DFT results

Calculations on Ru(C2H4) adsorbed on Ru(10-15) with rev-vdW-DF2 yield a shortest bond from adsorbate Ru to surface Ru of 2.50 Å, a shortest bond from adsorbate C to surface Ru of 2.46 Å, a longest Ru-C bond length within the adsorbate of 2.22 Å, a longest C-H bond length within the adsorbate of 1.12 Å and a C-C bond length within the adsorbate of 1.46 Å.

Calculations on an O vacancy holding one H (charge +1) in amorphous InGaZnO_x (In/Ga/Zn molar ratio 2/3/1) with r2SCAN (remark: not checked against measurements; a learned potential made the glass; without the cell's charged background, about 0.2 eV higher per unit of positive charge; with the core hole its sign may differ; some sites include a lasting rearrangement of the glass) yield an initial-state O 1s binding-energy shift (averaged over the O within 4 Å of the defect, relative to the same atoms without it, mean over 6 sites) of 0.09 eV, an initial-state O 1s binding-energy shift (averaged over the O within 4 Å of the defect, relative to the same atoms without it, lowest of 6 sites) of -0.11 eV and an initial-state O 1s binding-energy shift (averaged over the O within 4 Å of the defect, relative to the same atoms without it, highest of 6 sites) of 0.39 eV.

Calculations on a slab model of the monoclinic ZrO2 (001) surface (P21/c, free-standing, 4 cation layers) (bare) with HSE06 on r2SCAN+rVV10 geometries (remark: not checked against measurements; the k-mesh can miss a band edge) yield an electron affinity (from the bulk band edge, mean of both faces) of 3.13 eV.

With HSE06-D3(BJ) on r2SCAN+rVV10 geometries, we obtain for an individual HCl molecule on an unsupported graphene monolayer containing a single-ring six-vacancy cluster with 6 O_C substitutions on its rim (remark: r2SCAN+rVV10 missed its lab check on the few such cases measured; partly strain, at r2SCAN+rVV10's lattice constant) an energy relative to the free gas (at the transition state for passing through) of 0.49 eV and a barrier to pass through the sheet from its physisorption well of 0.76 eV.

Calculations on a surface O atom (bonded to 3 Mo, and to Ti of the adsorbate; 0.1 Å above the adsorbate-free surface's top heavy atom) beside reacted TiCl4 (split into Cl2Ti (on Mo and O) and 2 × Cl (on Mo)) on Mo(110) slab with a p(2×1) array of O adatoms in threefold-coordinated hollows (½ monolayer) (coverage 0.89 per nm²) with r2SCAN ΔSCF on r2SCAN+rVV10 geometries (remark: its lab check passed, but had no case like this; other products may be lower) yield a core-level O 1s binding energy (from the Fermi level, calibrated to one measured line) of 531.00 eV.

With r2SCAN+rVV10 with PBEsol's Born charges and ε∞, we obtain for anatase TiO2 with 1 Be for Ti and 2 interstitial H in 16 formula units (lowest arrangement found, stress-free, space group P1, the ideal anatase cell's axes a ≤ b, single domain at 0 K and fixed strain) (remark: this method missed its lab check) a mean static permittivity of 44.7, a static permittivity along a of 50.0, a static permittivity along b of 58.7 and a static permittivity along c of 25.4.

Calculations on the band of the Si-N stretch of NH2 bonded to Si (mixed with the motion of the slab's own bonds; 3 modes per cell) at the reacting site after the step N-H* + MoF6 → N-MoF5* + HF on β-Si3N4(0001) with 6.0 NH2/nm² and 6.0 NH/nm² (1.5 nm² cell) with PBEsol (remark: not checked against measurements; the product may have lower forms) yield an infrared intensity (per cell, field normal to the surface) of 24 km/mol.

With r2SCAN-D4/SMD//B3LYP-D4 with 12 explicit outer waters, we obtain for the aqueous ligand substitution [InCl3(H2O)3] + Cl⁻ → [InCl4(H2O)2]⁻ + H2O (remark: the same calculation in ωB97M-V/SMD missed its lab check; the method's mean absolute error on like measurements is 1.9 log units) a log10 of the binding constant at 25 °C of 1.3.

Calculations on gaseous HfCl2(OEt) (name: dichloro(ethoxo)hafnium) with binary-encounter-Bethe (BEB) theory on Hartree-Fock orbitals with an ωB97M-V threshold (remark: not checked against measurements; Hartree-Fock's electronic state may differ from DFT's) yield a total electron-impact ionization cross section at 8 eV of 0.110 Å², a total electron-impact ionization cross section at 10 eV of 0.436 Å², a total electron-impact ionization cross section at 12 eV of 0.714 Å², a total electron-impact ionization cross section at 15 eV of 2.30 Å², a total electron-impact ionization cross section at 20 eV of 6.11 Å² and a total electron-impact ionization cross section at 30 eV of 11.4 Å².

With HSE06, we obtain for an In dangling bond (backed by two As and one O) with added Cl near the interface of HfO2 on In-terminated InAs(001) (0.2 Å into the InAs from interface 1, the upper cation-terminated (001) face of InAs against HfO2) (remark: one site in one model; shallow levels aren't counted; a lower structure may be missing; the passivant also bonds to other atoms) a stable charge across the gap of InAs of 0.00 e.

Calculations on a surface Mg atom (bonded to 5 O, and to Cl of the adsorbate; level with the adsorbate-free surface's top heavy atom; one of 2 alike) beside intact adsorbed AlCl3 on bare MgO(100) (coverage 0.71 per nm²) with r2SCAN+rVV10 yield a shortest bond length Mg-O of 2.02 Å, a longest bond length Mg-O of 2.26 Å and a bond length Mg-Cl (to the adsorbate) of 2.67 Å.

With HSE06, we obtain for a Li atom occupying a Zn lattice site adjacent to an In monovacancy (Li_Zn–V_In) in monoclinic indium gallium zinc oxide (InGaZnO4) in P2/m, monoclinic (with its cations ordered, in its lowest form at each charge) (remark: the pair may not be bound; the supercell may bias an open shell's anisotropy; not checked against measurements) a lowest principal value of the elastic dipole (positive if it expands the crystal) (charge -3, Fermi level at the valence band top) of -3.8 eV, a middle principal value of the elastic dipole (positive if it expands the crystal) (charge -3, Fermi level at the valence band top) of 0.9 eV and a highest principal value of the elastic dipole (positive if it expands the crystal) (charge -3, Fermi level at the valence band top) of 3.9 eV.

With HSE06 on r2SCAN geometries, we obtain for an In atom (bonded to 5 O; 3.52 Å from the defect) at an O vacancy holding one H (charge -1; as H on metal; the missing O was bonded to 3 In; nearest metals In at 1.5 Å, In at 2.2 Å, Ga at 2.5 Å, In at 2.7 Å and In at 3.5 Å) in amorphous InGaZnO_x (In/Ga/Zn molar ratio 3/1/2) (remark: such values missed their lab check, which had only other elements; a learned potential made the glass; it may ionize in a larger cell; metals trap two of the electrons, and in HSE06 such forms are almost never as stable as charge +1; includes a lasting rearrangement of the glass) a quadrupole coupling C_Q of ¹¹⁵In of -182 MHz.

With rev-vdW-DF2, we obtain for the band of the Si-H stretch of SiH2 bonded to Cl and Si (2 modes per cell) at the reacting site before the step SiH2Cl* → SiH* + HCl(g) (at two bonded surface atoms (Si-SiH2Cl and Si-H)) on otherwise hydrogen-terminated Si(110) surface (1.3 nm² cell) (remark: not checked against measurements) an infrared intensity (per cell, field normal to the surface) of 4.0 km/mol.

With ωB97M-V/C-PCM//B3LYP-D4, we obtain for the aqueous cleavage of the Si-O bond of Si(OH)3-OSiH3 (a cluster model of SiO2) by H2F3⁻ (3 further explicit waters, etchant at 1 mol/L, associative path) (remark: this method missed its lab check) a Gibbs energy barrier at 25 °C (largest rise from the reactants or any minimum reached first) of 48.2 kJ/mol and a log10 of the Eyring rate per bond in s⁻¹ (25 °C, 1 mol/L of etchant) of 4.3.

With ωB97M-V//ωB97X-D3(BJ), we obtain for the gas-phase dissociation SnCl2(NHMe2)⁻ → SnCl(NHMe2)⁻ (as loosely held pieces) + Cl (remark: not checked against measurements) a dissociation energy at 0 K of 4.22 eV.

With PBEsol, we obtain for an adsorbed molybdenum cluster of 4 atoms on clean α-Al2O3(0001) (lowest form found, unreacted with the surface) (remark: the same calculation in r2SCAN+rVV10 missed its lab check; the flat form isn't level) a binding energy per atom against isolated adatoms (positive if bound) of 2.81 eV, an energy to detach one atom as an isolated adatom of 3.48 eV, an energy per atom relative to the bulk metal of 2.72 eV, a binding energy per atom against free atoms (positive if bound) of 4.40 eV and an energy to split into adsorbed clusters of 2 and 2 atoms of 3.50 eV.

Calculations on gaseous CHFBr2 (name: dibromofluoromethane) with r2SCAN-D4//ωB97X-D3(BJ) (remark: this method's mean absolute error is over its lab check's limit) yield a vertical ionization energy of 10.36 eV.

With r2SCAN+rVV10, we obtain for one Ne atom in hydrogenated amorphous silicon carbonitride (SiCN:H) with 21% H (modelled as Si46N32C26H28) (at one cell's bottleneck, in a ring of 11 Si, 5 C and 6 N atoms, centred 1.83 Å from the nearest atom of the undisturbed glass, closest contact Ne to H 1.97 Å) (remark: the glass is a bond-switching model) a length of the hop over the barrier of 5.0 Å, a largest net move of an atom of the glass in the hop over the barrier of 0.1 Å, a barrier of that single hop from its shallower side (at coarser settings) of 0.33 eV and a barrier of that single hop from its deeper side (at coarser settings) of 0.34 eV.

With ωB97M-V/C-PCM//B3LYP-D4, we obtain for the rupture of the Si–Cl bond of the post-halogen-etch silicon model cluster Si(SiH3)3–Cl by NH3(aq) (3 further explicit waters, etchant at 1 mol/L, associative path) (remark: this method missed its lab check) a Gibbs energy of the reactant complex relative to the separated reactants (25 °C) of 28.0 kJ/mol, a Gibbs energy of the first transition state relative to the separated reactants (Si-N forms, 25 °C) of 44.2 kJ/mol and a Gibbs energy of the intermediate relative to the separated reactants (adduct, 25 °C) of 1.8 kJ/mol.

With HSE06, we obtain for a Si dangling bond (backed by three Si) near the interface of HfO2 on Si(001) (0.6 Å into the Si from interface 1, the upper (001) face of Si against HfO2) (remark: one site in one model) a net spin moment (charge state 0) of 1 μB, a length of the Si atom's shortest bond, to Si (charge state 0) of 2.335 Å, an intrinsic atomic orbital (IAO) charge of the Si atom (charge state 0) of -0.06 e and a largest Hirshfeld spin of one atom, on Si (charge state 0) of 0.55 μB.

Calculations on polar o-HfO2 co-doped with cation-site Sc (3.12%) and anion-site F (1.56%) (stress-free, one quasi-random Hf31ScO63F cell) with r2SCAN+rVV10 (remark: not checked against measurements) yield a Hill bulk modulus of 227 GPa and a Hill shear modulus of 120 GPa.

Calculations on the gas-phase reaction AlH3 + HF → AlH2F + H2 with r2SCAN-D4//PBE0-D3(BJ) yield a reaction enthalpy at 298 K of -182.0 kJ/mol.

In experiments on CoSi (P213), the work function is 4.87 eV (polycrystal). With r2SCAN+rVV10//rev-vdW-DF2, we obtain for the (100) surface of CoSi in P213 (outer planes as cut: Co/Si/CoSi/Co at depths of 0.0/0.1/0.9/2.2 Å) (remark: not checked against measurements) a work function of 4.6 eV.